Formula	Symmetry	Case	Method	Remark	Result
HF2⁻-induced splitting of the Si–N bond of the water-solvated silicon nitride cluster Si(OH)3-NH2	-	extra explicit waters: 4, etchant: 1 M, mechanism: associative	PBE0-D3(BJ)/SMD//B3LYP-D4	this method missed its lab check	free energy of the pre-reaction complex with respect to the isolated reactants at 25 °C -6.5 kJ/mol; free energy of the Si–F bond-forming transition state TS1 relative to the isolated reactants at 25 °C 23.5 kJ/mol; ΔG_IM relative to the sum of the isolated reactants (adduct intermediate, T = 25 °C) -30.7 kJ/mol; G_rel(TS2) at 25 °C (Si–N bond rupture, isolated reactants = 0) -12.4 kJ/mol; ΔG of the product complex vs. separated reactants (25 °C) -40.8 kJ/mol
monoclinic ZrO2	P21/c	Cl on O's site next to F on O's site, charge -1, spin 1/2, on the O site with 3 Zr at a mean 2.09 Å and the O site with 3 Zr at a mean 2.09 Å, about C1 symmetry, nucleus: Zr with 5 O at 2.11 to 2.27 Å, 1 F at 2.35 Å and 1 Cl at 2.41 Å, 4.52 Å from the atom with the most spin	HSE06	this charge is never the stable one	spin density integrated over the atom's Voronoi cell -0.005 electrons; d-orbital spin population in the atom's PAW sphere -0.005 electrons